Simulation summary

According to r²SCAN, an O atom (bonded to 3 Ga; 3.07 Å from the defect) at an O vacancy (charge 0; the missing O was bonded to 3 Ga; nearest metals Ga at 1.6 Å, Ga at 2.5 Å, Zn at 2.6 Å, Ga at 2.6 Å and Ga at 3.3 Å) in a-InGaZnO (In:Ga:Zn = 1:3:2) (remark: not checked against measurements; a learned potential made the glass; with the core hole its sign may differ) has an initial-state oxygen 1s core-electron binding energy minus its mean value in the film without defects of 0.53 eV and an initial-state oxygen 1s core-electron binding energy minus that of the same atom without the defect of -0.20 eV.
At the r2SCAN on HSE06 geometries level, Ta_Hf–La_Hf in monoclinic HfO2 (space group P21/c) (charge +1, spin 1/2, about C1 symmetry, nucleus: Hf with 7 O at 2.00 to 2.42 Å, 2.09 Å from the atom with the most spin) (remark: the isotropic part lacks core polarization) shows a ¹⁷⁷Hf Fermi contact hyperfine interaction of -21.0 MHz and a dipolar ¹⁷⁷Hf hyperfine coupling constant T (A∥ = a_iso + 2T) of -1.00 MHz.